{"formula": "Y2Pd4Au3", "sg": "C2/m, No. 12", "xc": "r2SCAN", "ΔHf [eV per atom]": -0.71}
{"formula": "Tb2CuGe4O12", "sg": "P-1, No. 2", "xc": "r2SCAN", "stiffness coefficient c45 [GPa]": -12.5, "stiffness coefficient c46 [GPa]": 3.0, "stiffness coefficient c56 [GPa]": -1.5}
{"formula": "CuGaSeS", "sg": "Cc", "xc": "r²SCAN + spin-orbit coupling", "VB spin splitting [meV]": 0.00, "valence-band spin-splitting coefficient α [eV Å]": 0.21, "spin splitting of the conduction band [meV]": 0.00, "coefficient α of the linear-in-k spin splitting in the conduction band [eV Å]": 0.22}
{"formula": "Li9Ge4", "sg": "Cmcm, No. 63", "xc": "r2SCAN", "stiffness coefficient c44 [GPa]": 23.7, "stiffness coefficient c55 [GPa]": 23.6, "stiffness coefficient c66 [GPa]": 25.7}
{"formula": "Sr2CaSnSe4", "sg": "P2/m", "xc": "r²SCAN+rVV10", "stiffness coefficient c11 [GPa]": 87.7, "stiffness coefficient c12 [GPa]": 25.8, "stiffness coefficient c13 [GPa]": 37.0, "stiffness coefficient c22 [GPa]": 87.8, "stiffness coefficient c23 [GPa]": 35.9, "stiffness coefficient c33 [GPa]": 80.0}
{"formula": "Sr2AgSn3", "sg": "Fmmm, No. 69", "xc": "r2SCAN", "DOS at the Fermi level [per eV per atom]": 0.24}
{"formula": "BaAg3Al2", "sg": "Cmcm, No. 63", "xc": "r2SCAN", "DOS at the Fermi level [per eV per atom]": 0.45}
{"formula": "Cs2Hf(BO3)2", "sg": "R-3m, No. 166", "xc": "r²SCAN+rVV10", "O 2p orbital occupancy per atom": 5.0, "barycentre of the filled part of the O 2p band referenced to the valence band edge Ev [eV]": -2.88}
{"formula": "LiBa3US6", "sg": "R-3c", "xc": "r²SCAN+rVV10", "mean Bader charge on lithium atoms [e]": 0.92, "mean Bader charge on barium atoms [e]": 1.49, "mean Bader charge on uranium atoms [e]": 2.12, "mean Bader charge on sulfur atoms [e]": -1.25}
{"formula": "Na2PaUO6", "sg": "P21/c", "xc": "HSE06", "theoretical E_gap [eV]": 3.89}
{"formula": "CaNi2RuGa4", "sg": "R-3m, No. 166", "xc": "r2SCAN", "σ_abs/V for a small spherical nanoparticle in water at λ = 400–700 nm [μm²/μm³]": 21, "σ_abs/V for a small spherical nanoparticle in water at λ = 700–1350 nm [μm²/μm³]": 5.0}
{"formula": "La2Ir4Ga3Sb", "sg": "P-4m2, No. 115", "xc": "r2SCAN", "remark": "metallic, and in good metals electrons carry most of the heat", "ratio of bulk modulus to shear modulus": 3.79, "P-wave velocity VP [km/s]": 4.09, "transverse wave speed cT [km/s]": 1.81, "Debye-averaged speed of sound [km/s]": 2.04, "Debye temperature [K]": 225, "κ_min [W m⁻¹ K⁻¹]": 0.59}
{"formula": "Hf3VZn8", "sg": "R3m, No. 160", "xc": "r2SCAN", "ΔHf [eV per atom]": -0.26}
{"formula": "La3As2Te", "sg": "P-3m1, No. 164", "xc": "r²SCAN+rVV10", "bulk modulus B0 [GPa]": 68}
{"formula": "SrCo4In6", "sg": "Fmm2, No. 42", "xc": "r2SCAN", "mean Bader charge on strontium atoms [e]": 1.31, "mean Bader charge on cobalt atoms [e]": -0.34, "mean Bader charge on indium atoms [e]": 0.01}
{"formula": "Y2Zn12Al5", "sg": "R-3m, No. 166", "xc": "r2SCAN", "shear modulus G [GPa]": 37.1, "Young's modulus of elasticity [GPa]": 97.7, "Poisson's ratio σ": 0.32, "density [g/cm^3]": 5.96, "bulk modulus [GPa]": 89.5, "universal elastic anisotropy (AU)": 0.03}